Computed values

ZB gallium arsenide, Pt at an interstitial site, charge +1, spin 1/2, about C1 symmetry, nucleus: Pt with 3 As at 2.36 to 2.62 Å and 3 Ga at 2.43 to 2.73 Å, part of the defect, 2.36 Å from the atom with the most spin | PBEsol on HSE06 geometries (remark: transition-metal guests' couplings missed their lab check; the orbital term is left out, and may be large) | b(¹⁹⁵Pt) (A∥ = a_iso + 2b): -54.0 MHz
wurtzite aluminum nitride in P63mc, no. 186, Pt atom occupying an Al lattice site, charge 0, spin 3/2, about C3v symmetry, nucleus: Pt with 4 N at 2.09 to 2.10 Å, part of the defect and with the most spin | HSE06 (remark: transition-metal guests' couplings missed their lab check; the orbital term is left out, and may be large) | b(¹⁹⁵Pt) (A∥ = a_iso + 2b): -6.20 MHz